First-principles data

[DFT (PBEsol)] orthorhombic Cu₃Ba₂O₅ in Cmmm, neutral V_O (site 3 of 3), 50-atom cell, μ_i = μ_i(pure element): energy of formation = 2.34 eV
[DFT (PBEsol)] trigonal GaRhPu in P31m, neutral V_Rh (next to 3 Ga and 6 Pu), 27-atom cell, μ_i = μ_i(pure element) (remark: not the ground state): energy of formation = 1.85 eV
[GAM] rhombohedral Al₅Ga₂P₄As₃ in R3m, neutral Al_As (site 1 of 3), 42-atom cell, μ_i = μ_i(pure element) (remark: doubtful: it includes the strain energy of another functional's geometry): energy of formation = 4.10 eV
[DFT (LDA)] rhombohedral Zn₆CdSe₃Te₄ in R3m, neutral Te_Se (site 1 of 3), 42-atom cell, μ_i = μ_i(pure element) (remark: doubtful: it includes the strain energy of another functional's geometry): energy of formation = 0.41 eV
[PET-OMat-S (machine-learned potential)] In4Ga4As7Sb in Pm, neutral Ga vacancy (site 1 of 4), 32-atom cell, from the pure elements: energy of formation = 2.31 eV
[SCAN+rVV10] tetragonal GaZr₂Sb₃ in P4̄m2, neutral Ga_Zr, 24-atom cell, μ_i = μ_i(pure element) (remark: doubtful: it includes the strain energy of another functional's geometry): energy of formation = 3.59 eV
[PET-OMat-S (machine-learned potential)] orthorhombic AlZr₃S in Cmcm, neutral S_Al, 30-atom cell, μ_i = μ_i(pure element) (remark: doubtful: it relaxed to a cell whose proportions differ from the given one's by over 8%): energy of formation = -1.50 eV
[DFT (PBEsol)] rhombohedral ordered Cd₀.₇₅Zn₀.₂₅Se₀.₇₅Te₀.₂₅ in R3m, neutral V_Te, 32-atom cell, μ_i = μ_i(pure element): energy of formation = 2.16 eV